DFT results

CCSD(T)//ωB97X-D3(BJ) predicts that the gas-phase ion-pair formation e⁻ + GeH2 → GeH⁺ + H⁻ + e⁻ (remark: not checked against measurements) has a 0 K thermochemical threshold energy of 9.97 eV. r2SCAN-D4//ωB97X-D3(BJ) gives the gas-phase ion-pair formation e⁻ + ZnMe(OEt) → ZnMe⁻ + OEt⁺ (rearranged) + e⁻ (remark: not checked against measurements) a 0 K thermochemical threshold energy of 9.24 eV. PBE0-D3(BJ)//ωB97X-D3(BJ) gives dissociative electron capture by Fe(PF₃) to form Fe + PF₃⁻ in the gas phase (remark: not checked against measurements; a ground state's spin is unsure) a 0 K thermochemical threshold energy of 0.48 eV. B2GP-PLYP-D3(BJ)//ωB97X-D3(BJ) gives the gas-phase dissociative electron attachment e⁻ + TeCl(NH2) → TeCl + NH2⁻ (remark: not checked against measurements) a 0 K thermochemical threshold energy of 1.67 eV. ωB97M-V//ωB97X-D3(BJ) predicts that the gas-phase ion-pair formation e⁻ + Zr(CH2tBu)Cl3 → ZrCl3⁻ + CH2tBu⁺ (rearranged) + e⁻ (remark: not checked against measurements; a ground state's spin is unsure) has a 0 K thermochemical threshold energy of 7.85 eV. CCSD(T)//ωB97X-D3(BJ) predicts that the gas-phase dissociative electron attachment e⁻ + NFCl → NF⁻ + Cl (remark: not checked against measurements) has a 0 K thermochemical threshold energy of 1.74 eV. ωB97M-V//ωB97X-D3(BJ) predicts that dissociative electron ionisation of an isolated PFCl₂ molecule into PCl₂⁺, atomic fluorine and 2 outgoing electrons (remark: not checked against measurements) has a 0 K thermochemical threshold energy of 13.55 eV. PBE0-D3(BJ)//ωB97X-D3(BJ) gives the CN + H⁺ + 2e⁻ channel in the electron ionization of gas-phase HCN (parent molecule: hydrogen cyanide) a 0 K thermochemical threshold energy of 19.06 eV.